Lu2CdSe4 (space group Fd-3m) by phonons at Γ and the response to a field (r2SCAN+rVV10) -> total (electronic + ionic) dielectric constant passed to AMSET 13.2, effective polar phonon energy 24 meV
Nb2Pd3Se8 (space group Pbam) by phonons at Γ and the response to a field (r2SCAN) -> total (electronic + ionic) dielectric constant passed to AMSET 15.1, effective polar phonon energy 17 meV
BiIrTe (space group P213) by phonons at Γ and the response to a field (r2SCAN) -> total (electronic + ionic) dielectric constant passed to AMSET 30.8, effective polar phonon energy 19 meV
Mg3CdS4 (space group Pmn21), temperature: 900, bands: hse06, carriers: holes, doping: 19 by phonons at Γ and the response to a field (r2SCAN) -> total (electronic + ionic) dielectric constant passed to AMSET 6.9, effective polar phonon energy 46 meV
Cu2SiTe3 (space group Cc, no. 9) by phonons at Γ and the response to a field (r2SCAN+rVV10) -> total (electronic + ionic) dielectric constant passed to AMSET 15.6, effective polar phonon energy 28 meV
ordered CuGaSe1.5S0.5 (space group C2, no. 5) by phonons at Γ and the response to a field (r2SCAN) -> total (electronic + ionic) dielectric constant passed to AMSET 11.3, effective polar phonon energy 32 meV
Sc4Ga4O11 (space group P1, no. 1) by phonons at Γ and the response to a field (r2SCAN) -> total (electronic + ionic) dielectric constant passed to AMSET 25.5, effective polar phonon energy 69 meV
TiGe2O6 (space group C2/c) by phonons at Γ and the response to a field (r2SCAN) -> total (electronic + ionic) dielectric constant passed to AMSET 10.6, effective polar phonon energy 73 meV
Mg2SnGeN4 (space group Pc), temperature: 300, bands: hse06, carriers: electrons, doping: 19 by phonons at Γ and the response to a field (r2SCAN) -> total (electronic + ionic) dielectric constant passed to AMSET 9.2, effective polar phonon energy 84 meV
Bi2OS2 (space group P4/nmm, no. 129) by phonons at Γ and the response to a field (r2SCAN+rVV10) -> total (electronic + ionic) dielectric constant passed to AMSET 136.0, effective polar phonon energy 31 meV
CdGeP2 chalcopyrite by phonons at Γ and the response to a field (r2SCAN+rVV10) -> total (electronic + ionic) dielectric constant passed to AMSET 13.0, effective polar phonon energy 38 meV
GeAsSe (space group Pnna, no. 52) by phonons at Γ and the response to a field (r2SCAN+rVV10) -> total (electronic + ionic) dielectric constant passed to AMSET 10.8, effective polar phonon energy 16 meV
LaAgOTe (space group P4/nmm, no. 129) by phonons at Γ and the response to a field (r2SCAN) -> total (electronic + ionic) dielectric constant passed to AMSET 19.5, effective polar phonon energy 31 meV
K2TeSe3 (space group P21/c) by phonons at Γ and the response to a field (r2SCAN+rVV10) -> total (electronic + ionic) dielectric constant passed to AMSET 6.6, effective polar phonon energy 17 meV
Zn2WO4 (space group C2/c) by phonons at Γ and the response to a field (r2SCAN+U) -> total (electronic + ionic) dielectric constant passed to AMSET 19.6, effective polar phonon energy 42 meV
RaNb8O14 (space group Pbam, no. 55) by phonons at Γ and the response to a field (r2SCAN) -> total (electronic + ionic) dielectric constant passed to AMSET 36.1, effective polar phonon energy 56 meV